Calculated properties

With r²SCAN, we obtain for PtVSi (space group Pnma, no. 62) a K/μ of 1.80, a speed of sound (longitudinal) of 5.50 km/s, a transverse speed of sound of 3.11 km/s, an average acoustic velocity of 3.46 km/s, a Debye temperature θ_D of 423 K and a minimum phonon thermal conductivity of 1.1 W/(m K).
With r2SCAN+rVV10, we obtain for C₁₀H₁₆N₄O₂ (space group P1̄, no. 2) an energy offset between the first and second valence bands of 0.06 eV.
Calculations on FeCs₅O₄ (space group P2₁/c, no. 14) with r2SCAN+U+rVV10 yield an electric field gradient (EFG) V_zz at iron nuclei of 0.83 ×10²¹ V/m² and a η of the EFG at Fe of 1.
Calculations on AlAg₂Sr₂ (space group Fdd2, no. 43) with r²SCAN yield a g(E_F) of 0.77 per eV per atom.
Calculations on GaPTeSe₃ (space group P1, no. 1) with r2SCAN+rVV10 yield an elastic constant C44 of 26.1 GPa, an elastic constant C55 of 28.2 GPa, an elastic constant C66 of 15.0 GPa, an elastic constant C14 of 0.7 GPa, an elastic constant C15 of -1.8 GPa and an elastic constant C16 of 0.1 GPa.
Calculations on IrRa₅Br₅ (space group C2/m, no. 12) with r2SCAN+rVV10 yield a volume of 44.0 Å³/atom.
With r²SCAN, we obtain for AuCoZr₃ (space group C2/m, no. 12) a volume of 19.8 Å³/atom.
Calculations on SnP2O6 (space group C2221) with r²SCAN yield a volume of 16.4 Å³/atom.
Calculations on CsSeO2F (space group P21/m) with r2SCAN+rVV10 yield a volume of 21.8 Å³/atom.
With r²SCAN, we obtain for Al₄CuRh₃La₂ (space group P4̄m2, no. 115) a g(E_F) of 0.68 per eV per atom.
Calculations on AgIrBa₂N (space group P4/mmm, no. 123) with r2SCAN+rVV10 yield a g(E_F) of 0.37 per eV per atom.
With r²SCAN, we obtain for RbSbO₅H₄ (space group P1̄, no. 2) a Sb quadrupolar coupling constant C_Q (absolute value) of 70.4 MHz and a position of the highest-frequency peak in the antimony NQR spectrum of 19.1 MHz.
Calculations on the Mössbauer hyperfine parameters of 121Sb in BiLa₄SbN (space group Cmcm, no. 63) with r2SCAN+rVV10 yield a Sb isomer shift relative to InSb of 1.46 mm/s, a nuclear quadrupole coupling constant of antimony of -2.29 mm/s, an electric field gradient (EFG) V_zz at antimony nuclei of 5.23 ×10²¹ V/m² and a η of the EFG at Sb of 0.48.
Calculations on CuPt₄Y₂P₃ (space group P4̄m2, no. 115) with r²SCAN yield a mean imaginary dielectric constant ε₂ due to interband transitions at wavelengths of 800 to 2500 nm of 27.
Calculations on Sc6Ru5Si (space group Cmmm) with r²SCAN (remark: metallic, and in good metals electrons carry most of the heat) yield an electronic heat conductivity λ_e at 300 K by the Wiedemann–Franz–Lorenz law of 58 W/(m K), a K/μ of 2.33, a speed of sound (longitudinal) of 5.79 km/s, a transverse speed of sound of 3.03 km/s, an average acoustic velocity of 3.39 km/s, a Debye temperature θ_D of 396 K and a minimum phonon thermal conductivity of 1.0 W/(m K).
With r2SCAN+U+rVV10, we obtain for MnNpI6 (space group P-31m) a Mn-projected spin moment magnitude from a calculation with spin-orbit coupling of 4.60 μB and a Np-projected spin moment magnitude from a calculation with spin-orbit coupling of 3.02 μB.
Calculations on C₁₅H₉ClN₄O (space group P1̄, no. 2) with r2SCAN+rVV10 shifted to the HSE06 gap yield a calculated absorption edge offset above E_g of 0.04 eV, an optical absorption edge at 10 μm⁻¹ (direct transitions only) of 2.72 eV, an α_direct at λ = 589 nm of 0.00 per μm and an ideal solar cell efficiency for a 0.5 μm thick absorber with direct absorption only of 7.6 %.
With r²SCAN, we obtain for TiRh3 (space group P63/mmc) an electric field gradient (EFG) V_zz at titanium nuclei of -0.44 ×10²¹ V/m², a η of the EFG at Ti of 0.00, a Ti quadrupolar coupling constant C_Q (absolute value) of 2.61 MHz, a position of the highest-frequency peak in the titanium NQR spectrum of 0.560 MHz, an electric field gradient (EFG) V_zz at rhodium nuclei of -2.34 ×10²¹ V/m² and a η of the EFG at Rh of 0.06.
With r2SCAN shifted to the HSE06 gap, we obtain for palladium diarsenide (space group C2/c, no. 15) a refractive index for 589 nm light polarised at an angle of 3° to the a-axis of 4.11, a n_b(589 nm) of 4.36 and a refractive index at 589 nm nearly normal to the ab plane of 4.82.
Calculations on VMnRb₂S₄ (space group Fddd, no. 70) with r2SCAN+rVV10 yield a heat of formation of -1.29 eV per atom.
Calculations on AgRh₃La₂As₄ (space group P4̄m2, no. 115) with r²SCAN yield a modulus of elasticity in shear of 46.0 GPa, a Young's modulus of 123 GPa, a ν of 0.34, a calculated density of 8.56 g/cc, a bulk modulus under hydrostatic loading of 126 GPa and a universal anisotropy index A^U of 0.17.
Calculations on Rh₅Eu₂B₄ (space group Fmmm, no. 69) with r²SCAN yield a width of the hyperbolic frequency range of 0.00 eV and a mean imaginary dielectric constant ε₂ due to interband transitions at wavelengths of 800 to 2500 nm of 28.
Calculations on U6Ni (space group I4/mcm) with r²SCAN yield a R at λ = 450 nm of 65 %, a R at λ = 550 nm of 67 %, a R at λ = 633 nm of 70 % and a R at λ = 650 nm of 70 %.
Calculations on GaPd₆Mg₅ (space group Immm, no. 71) with r²SCAN yield a 4d-projected local density of states at the Fermi level per eV per palladium atom of 0.23, a 4s-projected local density of states at the Fermi level per eV per gallium atom of 0.083 and a 4p-projected local density of states at the Fermi level per eV per gallium atom of 0.67.
Calculations on Sn₄Cu₂NbTi (space group P4mm, no. 99) with r²SCAN yield a Drude plasma energy ħΩ_p of 2.38 eV, a r.m.s. Fermi speed of 3.64 ×10⁵ m/s, a resistivity–mean free path product (ρλ) of 33.8 ×10⁻¹⁶ Ω m², a smallest principal plasma frequency of 1.68 eV, a largest intraband plasma frequency of 2.67 eV and a ρλ product along the best axis of 27.6 ×10⁻¹⁶ Ω m².
With r²SCAN, we obtain for Ga₂ZnAg₂Mg (space group P2₁/m, no. 11) a resistivity–mean free path product along the worst axis of 23.0 ×10⁻¹⁶ Ω m².
Calculations on Au₄Cs₅F (space group I4, no. 79) with r²SCAN yield a shortest Cs–F distance of 2.89 Å and a shortest Cs–Au distance of 3.51 Å.
With r²SCAN, we obtain for Ba2SrSeO6 (space group Fm-3m) a modulus of elasticity in shear of 60.0 GPa, a Young's modulus of 154 GPa, a ν of 0.28, a calculated density of 6.07 g/cc, a bulk modulus under hydrostatic loading of 116 GPa and a universal anisotropy index A^U of 0.45.
With r²SCAN, we obtain for Ba₄Ge₅Si₂ (space group P2/m, no. 10) a resistivity–mean free path product along the worst axis of 44.2 ×10⁻¹⁶ Ω m².
With r2SCAN+rVV10, we obtain for 4Hb-TaSe2 (space group P63/mmc) a bulk modulus B_0 of 46 GPa. Experiment gives TaSe2 (phase not stated) a bulk modulus of 44 GPa.
With r²SCAN, we obtain for In₃Sr (space group Cmcm, no. 63) a 4d-projected local density of states at the Fermi level per eV per strontium atom of 0.35, a 5s-projected local density of states at the Fermi level per eV per indium atom of 0.073 and a 5p-projected local density of states at the Fermi level per eV per indium atom of 0.24.
With r²SCAN, we obtain for Cu₄ScY₂Ge₄ (space group Immm, no. 71) a Drude plasma energy ħΩ_p of 3.20 eV, a r.m.s. Fermi speed of 5.92 ×10⁵ m/s, a resistivity–mean free path product (ρλ) of 30.3 ×10⁻¹⁶ Ω m², a smallest principal plasma frequency of 2.43 eV, a largest intraband plasma frequency of 4.01 eV and a ρλ product along the best axis of 21.0 ×10⁻¹⁶ Ω m².